First-principles data

We ran r2SCAN+rVV10 on LaCrOSe2(010) surface [C2/m] (film thickness 7.7 Å) and found that its electron affinity is 3.58 eV. We ran r2SCAN+D3(BJ) on the (100) facet of cadmium tin selenide Cd3SnSe4 [I-42m] (film thickness 12.5 Å) and found that its electron affinity is 4.75 eV. We ran DFT-HSE06 on the (11-20) facet of magnesium actinium rhenium oxide MgAcReO6 [P312] (film thickness 7.9 Å) and found that its electron affinity is 5.06 eV. We ran mBEEF on Rb2MgCl2I2(100) surface [I4/mmm] (film thickness 12.7 Å) and found that its electron affinity is 1.89 eV. When the (010) facet of magnesium zinc sulfide MgZn3S4 [Cm] (film thickness 9.6 Å) is calculated with DFT-PBEsol, the electron affinity is 3.46 eV. When C_N[0] (site 2 of 2) in a sheet of ZnB2C8N8 (supercell size: 19 atoms) is calculated with GAM (remark: doubtful), the electron affinity is 8.93 eV. We ran TASK on a 2D form of AsSBr [P21/m] (1L) and found that its electron affinity is 4.33 eV. We ran HSE12+SOC on a (100) film of SrAuP (about 8 Å thick (on the ordered crystal's own axes), with Ag for the outermost Au) and found that its electron affinity is 3.09 eV. When a 2D form of yttrium iodide YI3 [R-3] (2-layer slab) is calculated with r2SCAN+rVV10, the electron affinity is 3.44 eV. We ran sX-LDA on a neutral Zr vacancy in a sheet of HfZrS4 (24-atom cell) and found that its electron affinity is 5.37 eV. When a 2D form of tungsten molybdenum sulfide WMo4S10 [Cm] (2-layer slab) is calculated with rVV10 (remark: doubtful), the electron affinity is 4.49 eV. When the (001) surface of CaV2O6 [C2/c] (8.3 Å film) is calculated with DFT-PBEsol, the electron affinity is 4.26 eV. We ran DFT (LDA) on the (001) surface of BaH4O2Br2 [C2/c] (15.2 Å film) and found that its electron affinity is 2.52 eV. When a 2D form of tin nickel fluoride Sn2NiF6 [P-3] (2-layer slab) is calculated with TASK, the electron affinity is 3.87 eV. We ran rMS-RPBEl on the (010) surface of Hg3S2Se [Cc] (12.7 Å film) and found that its electron affinity is 4.78 eV. When HgGeS(11-20) surface [P3m1] (film thickness 5.3 Å) is calculated with DFT-r2SCAN, the electron affinity is 4.22 eV. We ran r2SCAN+SOC on the (010) facet of cesium rubidium thallium antimonide CsRbTlSb [Imm2] (film thickness 9.3 Å) and found that its electron affinity is 1.87 eV. When Ag2HgGeSSe3(010) surface [Cm] (film thickness 16.6 Å) is calculated with DFT-HSE06, the electron affinity is 5.02 eV. When the (10-11) facet of strontium osmium oxide SrOs2O6 [P-31m] (film thickness 6.8 Å) is calculated with HISS+SOC, the electron affinity is 4.02 eV. We ran DFT-HSE06 on a 2D form of P2WO8 [P-3m1] (1L) and found that its electron affinity is 8.10 eV. We ran DFT-r2SCAN on GeSi3(100) surface [Pmmn] (H-passivated thin film, t = 9.7 Å) and found that its electron affinity is 3.45 eV. We ran WC on SrSeO3(001) surface [P21/m] (film thickness 18.7 Å) and found that its electron affinity is 1.51 eV. When a film with its surfaces parallel to the (010) planes of calcium magnesium oxide CaMgO2 (~9 Å thick, outermost Mg replaced by Cu) is calculated with DFT-PBEsol, the electron affinity is 3.79 eV. When the (311) surface of Mg2Si [Fm-3m] (11.4 Å film) is calculated with DFT-HSE06, the electron affinity is 3.42 eV. When the (010) facet of lithium tantalum oxide Li3TaO4 [C2/m] (film thickness 7.6 Å) is calculated with DFT-HSE06, the electron affinity is 4.35 eV. We ran DFT-PBEsol on V_O[0] (next to 1 U) in a sheet of UB2O6 (supercell size: 27 atoms) (remark: doubtful) and found that its electron affinity is 5.29 eV. We ran DFT-r2SCAN on the (010) facet of cesium iridium oxide Cs4IrO4 [C2/m] (film thickness 10.0 Å) and found that its electron affinity is 2.41 eV. When the (010) facet of calcium lanthanum silver selenide CaLaAgSe3 [P21/m] (film thickness 8.3 Å) is calculated with DFT-HSE06, the electron affinity is 3.38 eV. When the (110) facet of potassium lithium gallium arsenide K2LiGaAs2 [Cmce] (film thickness 14.4 Å) is calculated with DFT-PBEsol, the electron affinity is 2.52 eV. When a (110) film of CsSnS3 (about 7 Å thick, with O for the outermost S) is calculated with TM, the electron affinity is 2.47 eV. When HgInPSe(11-20) surface [R3m] (film thickness 8.4 Å) is calculated with WC, the electron affinity is 4.13 eV. We ran DFT-HSE06 on the (10-10) facet of calcium lead bromide Ca2PbBr6 [P-31m] (film thickness 6.3 Å) and found that its electron affinity is 2.42 eV.